DFT results

PBE0-D3(BJ)/SMD//B3LYP-D4 gives aqueous-phase scission of the silicon–oxygen bond in Si(OH)2F-OSiH3 (a molecular model for SiO2) by H3PO4 (1 further explicit water, etchant at 1 mol/L, associative path) (remark: this method missed its lab check) a Gibbs energy of the reactant complex relative to the separated reactants (25 °C) of 6.4 kJ/mol, a Gibbs energy of the first transition state relative to the separated reactants (Si-O forms, 25 °C) of 30.0 kJ/mol, a Gibbs energy of the first intermediate relative to the separated reactants (adduct, 25 °C) of 20.7 kJ/mol, a Gibbs energy of the second transition state relative to the separated reactants (H transfer, 25 °C) of 55.4 kJ/mol, a Gibbs energy of the second intermediate relative to the separated reactants (adduct, 25 °C) of 51.3 kJ/mol and a Gibbs energy of the product complex relative to the separated reactants (25 °C) of 21.2 kJ/mol.
r2SCAN+rVV10 on rev-vdW-DF2 geometries gives an ordered monolayer of the phosphonic acid C10H6F17O3P (R-PO(OH)2 → RPO3H* + H*, R = 1H,1H,2H,2H-perfluorodecyl, H* on a surface anion) on clean (100) facet of MgO (remark: this kind of calculation missed its lab check; at one density or more, protons moved, so the layer isn't quite the equation's product; at one density or more, the molecules pull a cation off the surface, and may etch it) a packing density with the lowest energy per molecule (out of 2.84, 3.25 and 3.79) of 3.79 molecules/nm².
HSE06 ΔSCF on r2SCAN+rVV10 geometries gives a C atom (bonded to 3 H and Si; one of 3 alike) of intact adsorbed SiMe3(OMe) on bare Ge(100), with buckled dimers (p(2×2)) (coverage 0.78 per nm²) (remark: not checked against measurements) a core-level C 1s binding-energy shift (relative to C bonded to 3 H and Si in gaseous SiMe3(OMe)) of -0.53 eV.
GGA-PBEsol gives the Si solute atom at the (111) surface of rhodium in Fm-3m (unreconstructed, with the B step (close-packed, with a triangular microfacet), on the vicinal (332) surface with terraces 12.3 Å wide, one Si per 8.0 Å of step, with Si as an adatom on the terrace, in an hcp hollow) a height above the unrelaxed terrace of 1.62 Å and a shortest Si-Rh distance of 2.30 Å.
HSE06 (partly with r2SCAN force constants) + T-matrix and Boltzmann transport predicts that a Ni_C center in cubic diamond (carbon) (charge +2, no free-carrier scattering) (remark: the same calculation in r2SCAN missed its lab check on dopants that give free carriers; from a small supercell, whose images affect the defect strongly) has a lattice thermal conductivity at 300 K (1e17 defects/cm³) of 2590 W/(m K), a lattice thermal conductivity at 300 K (1e18 defects/cm³) of 2440 W/(m K), a lattice thermal conductivity at 300 K (1e19 defects/cm³) of 1750 W/(m K) and a lattice thermal conductivity at 300 K (1e20 defects/cm³) of 661 W/(m K).
LAK on r2SCAN geometries gives a Ga atom (bonded to 4 O; 3.48 Å from the defect) at an O vacancy (charge 0; the missing O was bonded to 3 Ga; nearest metals Ga at 1.6 Å, Ga at 1.7 Å, Ga at 1.8 Å, Ga at 3.2 Å and Ga at 3.4 Å) in amorphous-phase Ga2O3 (remark: such values missed their lab check; a learned potential made the glass) a quadrupole coupling C_Q of ⁷¹Ga of -14.0 MHz.
r2SCAN with semicore states predicts that an O atom (bonded to 2 Ga and 1 Zn at 1.82 to 1.96 Å) in gallium zinc oxide (amorphous, 1 Ga per 1 Zn) (defect-free, quenched sample 3) (remark: such values missed their lab check; a learned potential made the glass) has a quadrupole coupling C_Q of ¹⁷O of 4.54 MHz.
TASK on r2SCAN geometries gives hexagonal GaN (P63mc) with Cl substituting for 2.78% of the N atoms (1.2×10²¹ cm⁻³) (periodic array of neutral dopants, at the undoped r2SCAN lattice, no spin-orbit coupling) (remark: the same calculation in HSE06 missed its lab check) an optical effective mass along c (undoped host with as many electrons in rigid bands) of 0.529 m_e and an optical effective mass perpendicular to c (undoped host with as many electrons in rigid bands) of 0.599 m_e.
r²SCAN predicts that a Ga atom (bonded to 4 O; 3.44 Å from the defect) at an O vacancy holding one H (charge -1; as H on metal; the missing O was bonded to 4 In; nearest metals In at 1.8 Å, In at 2.1 Å, In at 2.5 Å, In at 2.5 Å and Ga at 3.4 Å) in amorphous indium gallium zinc oxide with an atomic ratio of In:Ga:Zn = 4:1:1 (remark: such values missed their lab check; a learned potential made the glass; it may ionize in a larger cell; metals trap two of the electrons, and in HSE06 such forms are almost never as stable as charge +1) has a quadrupole coupling C_Q of ⁷¹Ga of 10.8 MHz and a field-gradient asymmetry η of 0.52.
HSE06 on r2SCAN+rVV10 geometries gives scandium and vanadium co-doped ZrO2, monoclinic P21/c polymorph, 6.25% and 6.25% of cation sites respectively (stress-free, one quasi-random Zr28Sc2V2O64 cell) (remark: not checked against measurements) an energy relative to the polar Pca21 phase of -51.5 meV per formula unit.
DFT-LDA gives monoclinic (P21/c) ZrO2 with Al on 6.25% of the cation sites and Cl on 3.12% of the anion sites (stress-free, one quasi-random Zr30Al2O62Cl2 cell) a mean static permittivity (at fixed strain) of 19.3, a lowest principal static permittivity (at fixed strain) of 16.2, a middle principal static permittivity (at fixed strain) of 20.2 and a highest principal static permittivity (at fixed strain) of 21.5.
HSE predicts that an Y_Hf-F_O pair in HZO in Pc (polar orthorhombic phase, Hf and Zr in alternate (001) planes, charge -1, spin 1/2, on the O site with 1 Hf and 2 Zr at a mean 2.11 Å, about C1 symmetry) (remark: this charge is never the stable one) has a net spin on all the F atoms of 0.01 electrons, a net spin on all the Hf atoms of 0.13 electrons, a net spin on all the O atoms of 0.30 electrons, a net spin on all the Y atoms of 0.00 electrons and a net spin on all the Zr atoms of 0.56 electrons.
dielectric-dependent range-separated hybrid r2SCAN predicts that the Mo vacancy in free-standing monolayer 2H-MoS2 under 2% biaxial tensile strain (remark: a charge is only barely stable; such values missed their lab check) has a transition level above valence band (+1/0) of 0.11 eV, a transition level below conduction band (+1/0) of 2.13 eV and a transition level relative to the vacuum level (+1/0) of -6.40 eV.
PBEsol on HSE06 geometries predicts that a Tc_Si center in beta-silicon nitride in P6_3/m (charge 0, spin 1/2, about Cs symmetry, nucleus: Si with 4 N at 1.71 to 1.75 Å, 3.01 Å from the atom with the most spin, mean of 2 alike) has a net spin on the atom (in its Voronoi cell) of 0.005 electrons.
r²SCAN gives an O atom (bonded to 1 Ga and 3 Zn; 3.98 Å from the defect) at interstitial H (charge -1; as a hydroxyl; nearest metals Ga at 2.4 Å, Ga at 2.6 Å, Ga at 2.6 Å, Zn at 2.7 Å and Zn at 2.8 Å) in amorphous indium gallium zinc oxide with an atomic ratio of In:Ga:Zn = 1:1:4 (remark: not checked against measurements; a learned potential made the glass; it may ionize in a larger cell; metals trap two of the electrons, and in HSE06 such forms are almost never as stable as charge +1; includes a lasting rearrangement of the glass; without the cell's charged background, about 0.2 eV higher per unit of positive charge; with the core hole its sign may differ) an initial-state O 1s binding-energy shift (relative to its element's mean in the defect-free film) of 0.30 eV and an initial-state O 1s binding-energy shift (relative to the same atom without the defect) of 0.06 eV.
RPBE gives Mo occupying Ru sites at the coincidence-lattice interface of RuAl(110) against Si-terminated SiC(111) of the 3C polytype (one solute atom per 1.64 nm², matched at 13:20 surface cells, rotated by 16.1°, SiC strained by 0.8% and -1.3%) (remark: the same calculation in r2SCAN missed its lab check; an idealized interface, with no sites tried inside the SiC; includes a transfer of charge that parted faces wouldn't have) a Rice-Wang change in the work of separation per solute atom (negative if embrittling) (solute on the SiC fracture surface) of 1.12 eV.
RPBE on r2SCAN geometries predicts that sodium diffusion by exchange with a vacancy in tantalum hemicarbide in P-3m1 (on Ta's site, paired with a vacancy of Ta) (remark: not checked against measurements; activation energies built on it missed their lab check) has a migration barrier (within the (001) plane) of 3.99 eV, a upper bound on the migration barrier (in all three dimensions) of 6.55 eV and a top of the highest hop in which the guest moves (above the lowest guest-vacancy pair) of 2.50 eV.
PBEsol ΔSCF on r2SCAN geometries gives an N atom (bonded to 5 Ti at 2.05 to 2.10 Å; 2.2 Å from the defect's centre; 4.2 Å into the electrode from the electrode's outer plane) at a Ti vacancy (4.2 Å into the electrode from the electrode's outer plane) in a stack of TiN(001)/m-HfO2(010)/TiN(001) stack with 3.7 extra O atoms per nm² (remark: atoms' shifts narrowly missed their lab check; one small model of the interface) a core-level N 1s binding energy (from the Fermi level, calibrated to one measured line) of 396.80 eV, a core-level N 1s binding-energy shift (relative to the mean line inside the electrode without the defect) of -0.58 eV, an initial-state part of the N 1s shift (relative to the mean line inside the electrode without the defect) of -0.53 eV and a final-state (screening) part of the N 1s shift (relative to the mean line inside the electrode without the defect) of -0.05 eV.
rev-vdW-DF2 gives gaseous Zn2Br4, the dimer of ZnBr2 (from the crystal with space group I41/acd, 16 formula units per primitive cell) a dipole moment of 0.00 D and a lowest harmonic wavenumber of 14 cm-1.
r2SCAN+rVV10 gives the reaction O-Ti(NEtMe)3* + H2O → O-Ti(NEtMe)2(OH)* + HNEtMe (co-reactant's ligand exchange; following O-H* + Ti(NEtMe)4 → O-Ti(NEtMe)3* + HNEtMe; the grafted Ti is bonded to one O of the surface) on hydroxylated anatase TiO2(001) with 4.7 terminal OH/nm² (1.28 nm² cell) (remark: the saddle covers only a later part of the step; the starting surface has a lower form) a Bader charge of the reacting Ti atom at the transition state of 2.15 e and a Bader charge of the reacting N atom at the transition state of -1.09 e.
r²SCAN gives an O atom (bonded to 1 Ga and 2 Zn; 3.78 Å from the defect) at an O vacancy holding one H (charge -1; as H on metal; the missing O was bonded to 2 In and 1 Ga; nearest metals In at 1.9 Å, In at 2.1 Å, Ga at 2.4 Å, Ga at 3.3 Å and Ga at 3.4 Å) in amorphous indium gallium zinc oxide with an atomic ratio of In:Ga:Zn = 3:2:1 (remark: such values missed their lab check; a learned potential made the glass; it may ionize in a larger cell; metals trap two of the electrons, and in HSE06 such forms are almost never as stable as charge +1) a quadrupole coupling C_Q of ¹⁷O of 5.12 MHz and a field-gradient asymmetry η of 0.76.
RPBE//rev-vdW-DF2 predicts that Al(N(CH3)2)3 adsorbed on Al/Sc-terminated Al3Sc(111) precovered with 2.0 Me-amd per nm² (2.03 nm² cell, Me-amd: N,N'-dimethylacetamidinate) (remark: the same calculation in rev-vdW-DF2 missed its lab check on clean surfaces) has an adsorption energy (negative if bound) of 1.24 eV and a change in adsorption energy from the clean surface (positive if weaker) of 1.56 eV.
RPBE//rev-vdW-DF2 gives the reaction AlHI2* → AlI2* + H* on Al-terminated Ni2Al3(10-11) an activation barrier from the adsorbed reactant of 0.37 eV and an energy of the transition state relative to the gas-phase reactant of -1.50 eV.
rev-vdW-DF2 gives the reaction AlH(hfac)* → AlH* + hfac* on Al/Cu-terminated θ-CuAl2(101) (hfac: hexafluoroacetylacetonate) (remark: the saddle has no imaginary mode on a rigid slab) a Al-O distance in the transition state (breaking bond) of 2.72 Å, a net Bader charge on the adsorbate in the transition state of -1.74 e and a zero-point correction to the forward barrier of -0.07 eV.